Simulation summary

With HSE12, we obtain for the (100) surface of Fe2Pd8Ag (C2/m) (6.6 Å film) (remark: doubtful: it includes the strain energy of another functional's geometry) an E$_{surf}$ of 1.69 J/m^2. Calculations on the Ag$_2$SiSe$_3$ (010) surface (No. 14) (10.3 Å film) with PBEsol yield an ionization energy of 5.33 eV. Calculations on CdZn$_5$Se$_4$S$_2$ (No. 157) with HSE06 yield a calculated band gap E$_g$ of 2.38 eV. With r²SCAN, we obtain for Al at the Zn position (Al$_\text{Zn}$) in CdZnO$_2$ (No. 115) (1 in 8) a lattice constant a of 3.364 Å, a c of 9.824 Å, an avg. dopant–NN distance (4 neighbors) of 1.799 Å and a volume change per atom of -0.704 %. With r2SCAN+rVV10, we obtain for ScNiAl$_4$ (No. 11) a heat of formation of -0.53 eV per atom. Calculations on the tetragonal scheelite BVO (101) surface (14.0 Å film) with PBEsol+U yield an ionization energy of 5.97 eV. Calculations on the Cs$_2$SrSn$_2$S$_4$ (100) surface (No. 12) (7.9 Å film) with HISS+SOC (remark: doubtful: it includes the strain energy of another functional's geometry) yield an E$_{surf}$ of 0.13 J/m^2. With HSE06, we obtain for the CoGa$_2$ (100) surface (No. 139) (7.9 Å film) a calculated band gap E$_g$ of 0.00 eV. Calculations on W$_3$Mo$_2$Si$_{10}$ (No. 139) with PBEsol yield an average DOS within approximately ±0.4 eV of the Fermi level of 0.127 states/eV per atom, a shear modulus (VRH average) of 196.6 GPa, a Hill-averaged Young's modulus of 457.9 GPa, an elastic stiffness constant C$_{11}$ of 432.9 GPa, an elastic stiffness constant C$_{12}$ of 123.0 GPa and an elastic stiffness constant C$_{13}$ of 98.53 GPa. Calculations on a neutral Se antisite on the Pt site (Se$_\text{Pt}$) (site 2 of 2) in Zr$_2$Pt$_3$Se$_{10}$ (No. 164) (45-atom cell) with HSE12s yield an average DOS within approximately ±0.4 eV of the Fermi level of 0.098 states/eV per atom. Calculations on the Ta$_5$Mo$_4$Pt (110) surface (No. 123) (4.6 Å film) with HSE06 yield a vacuum work function of 4.58 eV. Calculations on IrSbTe (No. 198) with SCAN (remark: doubtful: it includes the strain energy of another functional's geometry) yield a heat of formation of -0.50 eV per atom. Calculations on SrAg2AlSe4 (I222) with SG4 yield an average DOS within approximately ±0.2 eV of the Fermi level of 0.334 states/eV per atom. Calculations on the (11-20) surface of BaCaAu2As2 (P-3m1) (8.9 Å film) with HSEsol+SOC yield an electron affinity of 3.23 eV. Calculations on the Rh$_5$CuAl$_4$ (110) surface (No. 123) (6.3 Å film) with SevenNet-l3i5 (machine-learned potential) yield an E$_{surf}$ of 1.74 J/m^2. With r²SCAN, we obtain for Rh2CuSi (P4/mmm) an average DOS within approximately ±0.4 eV of the Fermi level of 0.441 states/eV per atom. With rev-vdW-DF2, we obtain for zirconium molybdate (ZrMo$_2$O$_8$) (No. 164) (remark: doubtful: two programs disagree under rev-vdW-DF2) an elastic stiffness constant C$_{11}$ of 102.2 GPa, an elastic stiffness constant C$_{12}$ of 68.66 GPa and an elastic stiffness constant C$_{44}$ of 7.40 GPa. With SevenNet-l3i5 (machine-learned potential), we obtain for Ta$_4$ZnGaC$_2$ (No. 187) a lowest zone-center optical phonon frequency (negative if imaginary) of 50.98 cm-1. Calculations on the (110) surface of TiRu2Pt2Al3 (P4mm) (10.9 Å film) with PBEsol yield a vacuum work function of 4.74 eV. Calculations on Ti$_2$Ni (No. 63) with r²SCAN yield a heat of formation of -0.29 eV per atom. In experiments on Ti2Ni (Fd-3m), the formation enthalpy is -80.4 kJ/mol (298 K). With HSE06, we obtain for the Hf$_6$AuAs$_2$ (10$\bar{1}$0) surface (No. 189) (19.3 Å film) a calculated band gap E$_g$ of 0.00 eV. With r²SCAN, we obtain for N at the C position (N$_\text{C}$) in niobium gallium carbide MAX phase (No. 194) (1 in 8) an energy of substitution of -0.65 eV. With PBEsol, we obtain for a neutral Zn antisite on the Te site (Zn$_\text{Te}$) (site 3 of 3) in Cd$_7$ZnSe$_5$Te$_3$ (No. 6) (32-atom cell, from the pure elements) an energy of formation of 2.78 eV. With HSE06, we obtain for the (001) surface of CoAl12 (Im-3) (11.1 Å film) (remark: doubtful: the k-mesh, or the interpolation on it, may be too coarse) an average DOS within approximately ±0.2 eV of the Fermi level of 0.327 states/eV per atom.